Computed values

Calculations on KLiZnO2 (P3m1) with DFT-LDA yield a hole effective mass (harmonic mean over directions) of 1.068 m₀.
Calculations on ZrSe2I2 (C2/m) with DFT-LDA yield a hole effective mass (harmonic mean over directions) of 1.228 m₀.
Calculations on BaSr2W2O9 (R3m) with SOGGA11 (remark: doubtful) yield a hole effective mass (harmonic mean over directions) of 1.692 m₀.
With r2SCAN+D3(BJ), we obtain for Ag2RhO2F (P-3m1) (remark: doubtful) a hole effective mass (harmonic mean over directions) of 0.896 m₀.
With DFT (PBEsol), we obtain for Be2PN3 (Cmc21) a hole effective mass (harmonic mean over directions) of 0.967 m₀, an isotropic shear modulus μ (Hill approximation) of 182.3 GPa, an isotropic Young's modulus in the Voigt–Reuss–Hill (VRH) scheme of 431.0 GPa, an isotropic Poisson ratio (VRH) of 0.182 and a longitudinal sound velocity v_l (polycrystalline) of 12.05 km/s.
With DFT (PBEsol), we obtain for Cd3SnTe4 (I-42m) a hole effective mass (harmonic mean over directions) of 0.586 m₀.
Calculations on Cd2Zn3Se3TeS (Cm) with r2SCAN meta-GGA (remark: doubtful) yield a hole effective mass (harmonic mean over directions) of 0.556 m₀.
Calculations on RbTlGe2Cl6 (R3) with DFT (PBEsol) yield a hole effective mass (harmonic mean over directions) of 0.308 m₀, an isotropic shear modulus μ (Hill approximation) of 4.19 GPa, an isotropic Young's modulus in the Voigt–Reuss–Hill (VRH) scheme of 10.88 GPa, an elastic modulus C11 of 14.01 GPa and an elastic modulus C12 of 6.66 GPa.
Calculations on Cu2AlInW4O16 (C2) with r2SCAN meta-GGA yield a hole effective mass (harmonic mean over directions) of 2.729 m₀, an ω_max(Γ) of the simulation cell of 886.5 cm⁻¹ and a mixing enthalpy with respect to C2/c CuInW2O8 and C2/c CuAlW2O8 of 14.30 meV per atom.
With r2SCAN+rVV10, we obtain for Cd3PbTe4 (Pmm2) a hole effective mass (harmonic mean over directions) of 0.715 m₀.
Calculations on Tl3SbSe3 (R3m) with DFT-LDA yield a hole effective mass (harmonic mean over directions) of 0.250 m₀.
Calculations on NaRbBi2O4 (C2) with r2SCAN+D3(BJ)-ATM yield a hole effective mass (harmonic mean over directions) of 1.825 m₀.